[a model fitted to full electron-phonon transport (PBEsol, on bands fitted to HSE06's)] cubic Th3P4-type Ti₃N₄, carriers: electrons: best power factor with electrons, as a mean over directions, by a model fitted to full matrix elements = 29 μW/(cm K²)
[a model fitted to full electron-phonon transport (PBEsol, on bands fitted to HSE06's)] copper aluminum sulfide (CuAlS₂) [Pna2₁, orthorhombic], carriers: electrons: best power factor with electrons, as a mean over directions, by a model fitted to full matrix elements = 8.1 μW/(cm K²)
[a model fitted to full electron-phonon transport (PBEsol, on bands fitted to HSE06's)] sodium indium oxide (NaInO₂) [R3̄m, rhombohedral], carriers: electrons: best power factor with electrons, as a mean over directions, by a model fitted to full matrix elements = 3.9 μW/(cm K²)
[a model fitted to full electron-phonon transport (PBEsol, on bands fitted to HSE06's, with spin-orbit coupling)] zinc-blende GeC [F-43m], carriers: both (remark: not converged): best power factor with electrons, as a mean over directions, by a model fitted to full matrix elements = 61 μW/(cm K²), best power factor with holes, as a mean over directions, by a model fitted to full matrix elements = 83 μW/(cm K²)